First-principles data

According to PBEsol, orthorhombic GaP (space group Cmc2₁, #36) has a θD^el of 431.7 K. When GaP (zincblende, F-43m) is measured, the Debye temperature is 445 K.
At the PBEsol level, trigonal BaSi₂ (space group P-3m1, #164) shows a θD^el of 342.0 K. Experimentally, BaSi2 (Pnma) has a Debye temperature of 260 K.
According to PBEsol+D3(BJ), trigonal Ba₂CaBi₂ (space group P-3m1, #164) has a θD^el of 129.6 K.
According to PET-OMAD-S (machine-learned potential), orthorhombic SnGe₉ (space group Imm2, #44) has a θD^el of 291.9 K.
At the PBEsol level, rhombohedral SrPdH₆ (space group R-3m, #166) shows a θD^el of 376.9 K.
According to PBEsol, rhombohedral LaAg₂Zn (space group R-3m, #166) has a θD^el of 212.7 K.
According to PBEsol, orthorhombic FrAuS (space group Cmcm, #63) has a θD^el of 84.21 K.
At the PBEsol level, rhombohedral Ca₂PtSe (space group R-3m, #166) shows a θD^el of 244.8 K.
According to PBEsol, orthorhombic Hf₃VN₄ (space group Pmm2, #25) has a θD^el of 525.1 K.
According to PBEsol, cubic ScAgCuAl (space group F-43m, #216) has a θD^el of 324.8 K.
According to PBEsol, monoclinic Ba₄SnSiSe₈ (space group Pm, #6) has a θD^el of 164.8 K.
At the HSE06 level, tetragonal Mg₃BN₃ (space group P4/mmm, #123) shows a θD^el of 687.3 K.
At the N12 level, tetragonal Na₂CdSiSe₄ (space group I-42m, #121) shows a θD^el of 197.7 K.
At the LDA level, hexagonal ScTeH (space group P-6m2, #187) shows a θD^el of 446.4 K.
At the HSE06 level, monoclinic BaSr₄N₂Te₂ (space group C2/m, #12) shows a θD^el of 201.7 K.
According to PBEsol, cubic TaNb₂Ru (space group F-43m, #216) has a θD^el of 374.8 K.
At the r2SCAN level, monoclinic Au₆Bi₃Te₂Se (space group Cm, #8) shows a θD^el of 137.0 K.
According to r2SCAN, tetragonal Mg₄GeS₅ (space group I4, #79) has a θD^el of 515.5 K.
At the PET-OMat-S (machine-learned potential) level, orthorhombic Al₃PAsSb (space group C222, #21) shows a θD^el of 366.2 K.
At the PBEsol level, orthorhombic BaLaPd₆Au₄ (space group Immm, #71) shows a θD^el of 258.2 K.
At the PBEsol level, orthorhombic Cu₂GeS₃ (space group Cmc2₁, #36) shows a θD^el of 359.5 K. Experimentally, Cu2GeS3 (Cc) has a Debye temperature of 252 K.
At the HSE06 level, orthorhombic Ba₂Pt₃Ga (space group Pmm2, #25) shows a θD^el of 175.5 K.
According to PBEsol, monoclinic Cu₃In₂ScO₆ (space group C2/m, #12) has a θD^el of 360.4 K.
According to BEEF-vdW, hexagonal CsScTe₂ (space group P6₃/mmc, #194) has a θD^el of 180.7 K.